[r2SCAN] tetragonal ordered Hf0.5Ti0.5Sn (P4/mmm, No. 123): calculated band gap = 0.00 eV
[HSE06] tetragonal Rb2Ca2SbBi (P4mm, No. 99), +1.5% uniaxial strain along [100]: calculated band gap = 1.73 eV
[HSE06] WCoGe (P63mc), on the lattice of NbCoGe: calculated band gap = 0.00 eV
[SCAN+rVV10] TiTa2WN4 (P3m1): calculated band gap = 0.00 eV